Task: estimate the r2SCAN meta-GGA result for MoEu2CaO6 (P2_1/c).
Answer: enthalpy of formation -2.97 eV atom⁻¹